Simulation summary

ordered Mg<sub>0.25</sub>Cd<sub>0.75</sub>Se (P-43m) by HSEsol -> theoretical bandgap 1.93 eV
Bi<sub>8</sub>CoIn<sub>3</sub>Nb<sub>4</sub>O<sub>28</sub> (P2) by HSE06 -> theoretical bandgap 3.66 eV
GaO<sub>3</sub>Sc (P6<sub>3</sub>cm) by r2SCAN+rVV10 -> theoretical bandgap 3.93 eV
LiMnO2 (Pmmn) by HSE06 -> theoretical bandgap 3.47 eV
Cl<sub>2</sub>Mg<sub>2</sub>S (P-3m1) by r2SCAN+rVV10 -> theoretical bandgap 4.67 eV
Li3Pd13 (Amm2) by r2SCAN -> theoretical bandgap 0.00 eV
AsGeSe (Pnna) by HSE06 -> theoretical bandgap 2.26 eV
CdMg<sub>5</sub>S<sub>6</sub> (P31m) by HSE06 -> theoretical bandgap 4.11 eV
I<sub>2</sub>SbSc<sub>2</sub> (R-3m) by r2SCAN+rVV10 -> theoretical bandgap 0.00 eV
high-temperature clinoenstatite (MgSiO3) (C2/c) by r2SCAN -> theoretical bandgap 5.49 eV [expt.: MgSiO3 (enstatite, Pbca): band gap = 8.8 eV (300 K, normal-incidence specular reflectance)]
P<sub>16</sub>SnSr<sub>16</sub>Zn<sub>7</sub> (P1), start: r²SCAN by GW (G0W0@r2SCAN) -> theoretical bandgap 1.10 eV
IKSe<sub>2</sub>Tl<sub>4</sub> (I4/mcm) by evGW0 -> theoretical bandgap 1.11 eV
La12Ag3CuGe4S28 (P3) by r2SCANh -> theoretical bandgap 2.78 eV
AsFMgSr (P4/nmm) by an optimally tuned hybrid with spin-orbit coupling -> theoretical bandgap 2.52 eV
GaLaTe<sub>2</sub> (P2<sub>1</sub>/m) by HSE06 -> theoretical bandgap 1.55 eV
KFeC<sub>6</sub>O<sub>6</sub>N<sub>3</sub>·4H<sub>2</sub>O (P2/c) by HSE06 -> theoretical bandgap 1.29 eV